Computed values

| crystal | system | functional | remark | result |
|---|---|---|---|---|
| amorphous In-Ga-Zn oxide (In:Ga:Zn = 5:1:6) | Zn atom (bonded to 4 O; 2.86 Å from the defect) at an O vacancy (charge 0; the missing O was bonded to 2 In and 2 Zn; nearest metals In at 1.6 Å, In at 1.9 Å, Zn at 2.3 Å, Zn at 2.7 Å and Zn at 2.9 Å) | LAK on r2SCAN geometries | such values missed their lab check; a learned potential made the glass; the sign means little, as η is near 1 | quadrupole coupling C_Q of ⁶⁷Zn -13.1 MHz |
| a-In–Ga–Zn–O with cation ratio In:Ga:Zn = 1:4:1 | Zn atom (bonded to 4 O; 3.61 Å from the defect) at interstitial H (charge +1; as a hydroxyl; nearest metals Ga at 2.3 Å, In at 2.8 Å, Ga at 3.0 Å, Zn at 3.1 Å and Ga at 3.2 Å) | r2SCAN meta-GGA | such values missed their lab check; a learned potential made the glass; includes a lasting rearrangement of the glass; the sign means little, as η is near 1 | quadrupole coupling C_Q of ⁶⁷Zn -14.7 MHz; field-gradient asymmetry η 0.99 |
| amorphous In-Ga-Zn oxide (In:Ga:Zn = 3:2:1) | Zn atom (bonded to 4 O at 1.92 to 2.04 Å), defect-free, quenched sample 7 | r2SCAN meta-GGA | such values missed their lab check; a learned potential made the glass | quadrupole coupling C_Q of ⁶⁷Zn 24.8 MHz; field-gradient asymmetry η 0.85 |
| amorphous ternary oxide containing gallium and zinc in a mole ratio of 1 to 2 | Zn atom (bonded to 4 O; to 3 O without the defect; 2.75 Å from the defect) at interstitial H (charge +1; as a hydroxyl; nearest metals Zn at 2.3 Å, Zn at 2.4 Å, Ga at 2.5 Å, Zn at 2.8 Å and Zn at 3.0 Å) | HSE06 on r2SCAN geometries | such values missed their lab check; a learned potential made the glass | quadrupole coupling C_Q of ⁶⁷Zn 40.9 MHz |
| a-In–Ga–Zn–O with cation ratio In:Ga:Zn = 1:3:2 | Zn atom (bonded to 4 O at 1.97 to 2.04 Å), pristine, quenched model 6 | r2SCAN meta-GGA | such values missed their lab check; a learned potential made the glass | quadrupole coupling C_Q of ⁶⁷Zn 27.8 MHz; field-gradient asymmetry η 0.24 |
| a-In–Ga–Zn–O with cation ratio In:Ga:Zn = 4:1:1 | Zn atom (bonded to 5 O; 3.53 Å from the defect) at interstitial H (charge -1; as a hydroxyl; nearest metals Ga at 2.5 Å, Ga at 2.5 Å, In at 2.6 Å, In at 2.7 Å and In at 2.8 Å) | r2SCAN meta-GGA | such values missed their lab check; a learned potential made the glass; the structure isn't a minimum in HSE06; metals trap two of the electrons, and in HSE06 such forms are almost never as stable as charge +1 | quadrupole coupling C_Q of ⁶⁷Zn 22.1 MHz; field-gradient asymmetry η 0.81 |
| amorphous ternary oxide containing indium and zinc in a mole ratio of 1 to 3 | Zn atom (bonded to 4 O at 1.95 to 2.04 Å), pristine, quenched model 5 | HSE06 on r2SCAN geometries | such values missed their lab check; a learned potential made the glass | quadrupole coupling C_Q of ⁶⁷Zn 17.7 MHz |
| amorphous ternary oxide containing indium and zinc in a mole ratio of 1 to 2 | Zn atom (bonded to 4 O at 1.95 to 2.02 Å), pristine, quenched model 5 | r2SCAN meta-GGA | such values missed their lab check; a learned potential made the glass | quadrupole coupling C_Q of ⁶⁷Zn -11.7 MHz; field-gradient asymmetry η 0.72 |